Calculated properties

| formula | case | theory | remark | E_S − E_T [kJ/mol] |
|---|---|---|---|---|
| gaseous Re(SiH3)Cl4 | - | PW6B95-D3(BJ)//ωB97X-D3(BJ) | the singlet is spin-contaminated, so the true gap may be twice this; strong spin-orbit coupling is left out | 28.6 |
| gaseous Ni(tmeda)(C2H5)Cl | tmeda: tetramethylethylenediamine | PBE0-D3(BJ)//ωB97X-D3(BJ) | a ground state's spin is unsure | 8.0 |